Simulation summary

| compound | case | method | remark | defect charge q stable over the whole In$_{0.5}$Ga$_{0.5}$As bandgap [e] |
|---|---|---|---|---|
| (V_O + H) near the interface of In$_{0.5}$Ga$_{0.5}$As(110) with overlying Al$_{2}$O$_{3}$ | 0.3 Å into the amorphous Al2O3 from interface 1, the upper (110) face of In0.5Ga0.5As against Al2O3 | HISS | one site in one model; shallow levels aren't counted; the passivant doesn't stay bonded at the defect; includes a wider rearrangement of the stack; its depth differs with its charge | 1 |